DFT results

loss of one H atom from adsorbed H2O2 to the Mo(110) surface, leaving OOH* and H*
functional: RPBE//rev-vdW-DF2
remark: only an estimate, as no saddle converged; a reactant or product has no intact minimum
apparent activation energy relative to the gas-phase reactant: -0.27 eV

Mo(C6H6)2 on OH/H-terminated Si(100)-(2×1), one of each per dimer, with the OH groups all on one side of the dimer row, coverage 0.85 × 10¹⁴ cm⁻², molecular state
functional: RPBE-D3//r2SCAN+rVV10
remark: not checked against measurements; the gap nearly closes, so it's sensitive to the cell and method
adsorption energy (negative if bound): -0.66 eV

Ru (space group No. 194), Cr substituting for Ru at the I1 intrinsic stacking fault on (0001)
functional: r²SCAN
Bader charge on Cr at the site closest to the fault plane: 0.86 e
shortest interatomic distance from Cr at the site adjacent to the fault plane (closest site): 2.661 Å
Bader charge of Cr far from the fault: 0.86 e
Cr nearest-neighbour distance far from the fault plane: 2.621 Å
V_rel (far from the fault): -1.0 Å^3

the gas-phase dissociation TaCl4(acac) → TaCl3(acac) + Cl, acac: acetylacetonato
functional: ωB97M-V//ωB97X-D3(BJ)
remark: not checked against measurements
bond dissociation energy (BDE) at 0 K: 3.86 eV

Cu2Al3 (space group No. 164), single Cu self-diffusion hop by the vacancy mechanism, jump distance 4.1 Å, fractional displacement (1, 1, 0)
functional: r2SCAN + a wind-force scattering model
remark: this method missed its lab check; the jump passes through an intermediate minimum
electron-wind coefficient K = Z*_wind ρ for current along the jump (negative for a push along the electron flow): -87 μΩ cm

beta-Si3N4, Si monovacancy, charge -1, spin 1/2, about C1 symmetry, nucleus: Si with 4 N at 1.73 to 1.74 Å, 3.92 Å from the atom with the most spin
functional: HSE
remark: the isotropic part lacks core polarization
²⁹Si a_iso: 2.65 MHz
A_dip(²⁹Si) (A∥ = A_iso + 2A_dip): -0.50 MHz

amorphous HfO2 surface with an OH density of 6.7 nm⁻², bis(ethylcyclopentadienyl)ruthenium adsorbed on a full inhibitor layer of aniline (bound by aniline + OH* → C6H6N* + H2O; 4.2 per nm²), lateral cell area: 1.19 nm²
functional: r2SCAN+rVV10
remark: one patch of a glass that a learned potential made
shortest H···H distance between the molecule and an inhibitor: 1.99 Å
elevation of the precursor's Ru above the highest non-hydrogen atom of the undisturbed layer: 1.2 Å
net charge of the adsorbed molecule by Bader charge analysis: 0.00 e

an O vacancy in amorphous In-Ga-Zn oxide (In:Ga:Zn = 1:3:2)
functional: DD-PBE0
remark: a learned potential made the glass; not checked against measurements; in r2SCAN it would probably ionise first at most sites; a larger cell would probably lower r2SCAN's barrier at some sites
site-to-site standard deviation of the minimum single-hop vacancy migration barrier, q = 0: 0.45 eV

calcium–krypton neutral-atom pair in isolation, pair potential normalized to the Coulomb repulsion of the bare nuclei, lowest electronic state obtained
functional: scalar-relativistic r2SCAN
remark: not checked against measurements
Coulomb screening factor for atoms 1.2 Å apart: 0.00784
Coulomb screening factor for atoms 1.3 Å apart: 0.00608
Coulomb screening factor for atoms 1.4 Å apart: 0.00467
Coulomb screening factor for atoms 1.5 Å apart: 0.00358
Coulomb screening factor for atoms 1.6 Å apart: 0.00274
Coulomb screening factor for atoms 1.8 Å apart: 0.00157

In-Zn-O in the amorphous phase (In:Zn at. ratio 1:1), O atom (bonded to 4 In at 2.08 to 2.29 Å), undefected host, quenched structure no. 3
functional: HSE06 on r2SCAN geometries
remark: such values missed their lab check; a learned potential made the glass
¹⁷O NMR quadrupolar coupling parameter C_Q: 1.87 MHz

a-In–Ga–Zn–O with cation ratio In:Ga:Zn = 1:1:4, Zn atom (bonded to 4 O; 2.53 Å from the defect) at interstitial H (charge -1; as a hydroxyl; nearest metals Zn at 2.5 Å, Zn at 2.5 Å, Zn at 2.5 Å, Zn at 2.6 Å and Zn at 3.1 Å)
functional: LAK on r2SCAN geometries
remark: such values missed their lab check; a learned potential made the glass; metals trap two of the electrons, and in HSE06 such forms are almost never as stable as charge +1
C_Q (e²qQ/h) of ⁶⁷Zn: 18.3 MHz

TiO2 in the rutile structure, (101) film, in-plane lattice fixed 50% of the way from stress-free to that of IrO2, P21/c structure
functional: DFT-LDA
remark: not checked against measurements
computed E_g: 1.85 eV

nickel–thallium neutral-atom pair in isolation, classical trajectories on the repulsive branch of the lowest potential curve found, at the stated c.m. energy
functional: scalar-relativistic PBE0
remark: not checked against measurements
momentum transfer cross-section σ_mt at a collision energy of 100 eV: 4.68 Å²
momentum transfer cross-section σ_mt at a collision energy of 300 eV: 2.99 Å²
momentum transfer cross-section σ_mt at a collision energy of 1000 eV: 1.67 Å²
momentum transfer cross-section σ_mt at a collision energy of 3000 eV: 0.935 Å²

Si32C16O48H32 model of organosilicate glass (SiCOH) in which one bridge in four is CH2, reaction Si-O + HBr → Si-Br + H-O of one molecule with one Si-O bond, at one Si–O–Si linkage of 130°, 1.63 Å breaking bond selected for a low-energy saddle point, target Si bonded to 3 O and 1 C, leaving O to 2 Si
functional: rev-vdW-DF2 on r2SCAN+rVV10 geometries
remark: not checked against measurements; the glass is a bond-switching model
energy of the pre-reaction complex relative to the gas-phase molecule and the bare glass: -0.25 eV

Zn+Si co-substituted Al0.75Sc0.25N in the zinc blende structure (cation site fractions: Zn 8.33%, Si 8.33%), fully relaxed, single Al28Sc12Si4Zn4N48 SQS
functional: HSE06 on r2SCAN+rVV10 geometries
remark: not checked against measurements
E − E_wz: 101.1 meV per formula unit

clean Si(001)-2×1, reaction Ge2H6(g) → Ge2H5* + H* (dissociative adsorption) at the two atoms of one dimer (bare Ge and bare Ge), 2.36 nm² cell
functional: r2SCAN+rVV10
remark: this method missed its lab check on barriers; a barrierless path may exist
E_a from the adsorbed state: 0.56 eV
transition-state energy relative to the separated reactants: -0.15 eV
reverse reaction barrier: 1.99 eV
overall energy barrier (largest rise from any state to a later one): 0.56 eV